DFT results

Within PBEsol, the band of the umbrella of GeH3 bonded to Ge (one mode per cell) at the reacting site after the step GeH4(g) → GeH3* + H* (at neighbouring atoms of two dimers in one row (bare Ge and bare Ge)) on clean Si(001)-2×1 (2.4 nm² cell) (remark: not checked against measurements; the product may have lower forms; rough, from few k-points) is found to have an infrared intensity (per cell, summed over both in-plane directions) of 65 km/mol. Within PBEsol, the band of the rock of CH3 bonded to N (the 3rd highest in wavenumber of 3 such; 2 modes per cell) at the reacting site after the step O-Hf(C5H5)(NMe2)2* → O-HfH(C5H5)(NMe2)* + MeN=CH2 (earlier: HfCp(NMe2)3 binds at O-H and loses NMe2 as HNMe2) on alpha-cristobalite SiO₂ (101) surface carrying 4.9 × 10¹⁴ single silanols/cm² (slab model with a cell area of 1.6 nm²) (remark: not checked against measurements; the product may have lower forms) is found to have an infrared intensity (per cell, field normal to the surface) of 9.6 km/mol.